Formula, Space group, Case, Functional, Remark, Result
Rb2Pt3S4, No. 69, "neutral interstitial hydrogen, 36-atom cell", DFT-HSE06, doubtful, calculated largest gap near E_F 1.125 eV
VWPd4(110) surface, No. 123, 5.8 Å film, DFT-HSE06, -, "near-Fermi-level density of states (DOS, window half-width ≈ 0.2 eV) 0.546 states/eV per atom"
Pt3Cu7, C2/m, "(010) surface, 3.7 Å film", DFT-r2SCAN, -, surface formation energy 1.8 J/m^2
Mg2Cd3Se2Te3, No. 119, "sodium-on-magnesium substitution, 1 in 6", DFT-r2SCAN, -, a-axis lattice constant 4.488 angstrom; c 32.15 angstrom; mean dopant–neighbour distance over the 4 closest atoms 2.982 angstrom; per-atom volume change ΔV/V_0 1.226 %
Cs2RbFeF6, No. 225, -, DFT-r2SCAN, -, calculated HOMO-LUMO gap 2.698 eV
Sc6Sn2N, Fm-3m, "(111) surface, 5.1 Å film", HSE12, -, calculated bandgap 0.0 eV
Heusler DyCu2In, -, "hafnium-on-dysprosium substitution, 1 in 8", DFT-PBEsol, -, a-axis lattice constant 6.509 angstrom; mean dopant–neighbour distance over the 8 closest atoms 2.693 angstrom; per-atom volume change ΔV/V_0 -1.147 %
SrTiF6(11-20) surface, No. 166, 7.2 Å film, DFT-PBEsol, -, calculated lowest direct bandgap 4.865 eV
CsRbTl2I4, No. 10, -, DFT-HSE06, -, calculated largest gap near E_F 3.785 eV; calculated HOMO-LUMO gap 3.785 eV
HfTiTe4, No. 74, "indium-on-hafnium substitution, 1 in 4", DFT-HSE06, -, "near-Fermi-level density of states (DOS, window half-width ≈ 0.4 eV) 0.209 states/eV per atom"
PdSe6I2, No. 2, "free-standing 2D crystal, 4 layers", rVV10, -, cleavage energy E_cl 0.5 J/m^2
Au8Ag3Al2(010) surface, No. 65, 14.9 Å film, r2SCAN+SOC, doubtful: it includes the strain energy of another functional's geometry, surface formation energy 1.1 J/m^2
Hf2Au3Cu(110) surface, No. 99, 7.4 Å film, DFT-HSE06, -, "near-Fermi-level density of states (DOS, window half-width ≈ 0.2 eV) 0.373 states/eV per atom"
MgVI4, P2/m, -, HISS, -, largest atomic spin magnetic moment 2.835 μB
TaSn4S7Se3, No. 156, "neutral tin antisite on the selenium site (site 2 of 3), 45-atom cell, from the pure elements", r2SCAN+D3(BJ)-ATM, -, formation enthalpy 1.4 eV
Zr5Se4, I4/m, "(110) surface, 14.6 Å film", DFT-HSE06, -, "near-Fermi-level density of states (DOS, window half-width ≈ 0.2 eV) 0.415 states/eV per atom"
InAlPSb, P3m1, "neutral Al interstitial, 36-atom cell", DFT-r2SCAN, -, "near-Fermi-level density of states (DOS, window half-width ≈ 0.4 eV) 0.208 states/eV per atom"
Bi5SbTe4S5, No. 8, -, MACE-MPA-0+D3(BJ) (machine-learned potential), -, incompressibility 34 GPa
CoPd5, No. 155, "copper-on-cobalt substitution, 1 in 4", DFT-PBEsol, -, "near-Fermi-level density of states (DOS, window half-width ≈ 0.4 eV) 1.439 states/eV per atom; spin polarization near the Fermi level -40.27 %; net spin magnetic moment per cell 12.83 μB; largest atomic spin magnetic moment 2.220 μB"
SrH2PbO2Br2(010) surface, No. 8, 6.0 Å film, TM, -, VBM depth below vacuum 5.3 eV
Ca3LaAl8, No. 160, "neutral calcium vacancy (next to 12 Al, 1 Ca and 3 La), 48-atom cell", HSE12s, -, "near-Fermi-level density of states (DOS, window half-width ≈ 0.4 eV) 0.443 states/eV per atom"
CdAl4Sb4S, No. 8, "bismuth-on-antimony substitution (site 2 of 4), 1 in 12", DFT-r2SCAN, -, substitutional energy 0.6 eV
Zr3TiTa4Ge4, Amm2, -, PET-OMat-S (machine-learned potential), -, volume per atom 18 Å^3/atom
TaMo4CN4, No. 156, "neutral tantalum antisite on the molybdenum site (site 1 of 4), 40-atom cell, from the pure elements", DFT-HSE06, doubtful: it includes the strain energy of another functional's geometry, formation enthalpy -2.4 eV
Ti2TaGe2, No. 127, -, DFT-PBEsol, -, volume per atom 16 Å^3/atom
Ir2O2F3, -, "(001) thin film, about 11 Å thick (on the ordered crystal's own axes), with Cl for the outermost F", DFT-HSE06, doubtful, VBM depth below vacuum 7.2 eV
BaSrAu4, -, "(100) film, about 7 Å thick ({11-20} on the underlying hexagonal axes), with Ag for the outermost Au", vdW-DF-C09, -, work function Φ 3.0 eV
Sc2As, P4/nmm, "(001) surface, 14.8 Å film", r2SCAN+SOC, -, "near-Fermi-level density of states (DOS, window half-width ≈ 0.2 eV) 0.901 states/eV per atom"
AuCu4In, F-43m, "Sn substituting for In, 1 in 4", WC, -, "near-Fermi-level density of states (DOS, window half-width ≈ 0.4 eV) 0.346 states/eV per atom"
Mg5SSe4(010) surface, No. 71, 8.1 Å film, vdW-DF, -, VBM depth below vacuum 5.2 eV
Nb2VMo(110) surface, No. 225, 8.9 Å film, DFT-PBEsol, -, surface formation energy 2.6 J/m^2
Y2Cu2O5, C2/m, "(010) surface, 7.8 Å film", DFT-HSE06, doubtful: this k-mesh is coarse for a metal, conduction band minimum below the vacuum level 4.2 eV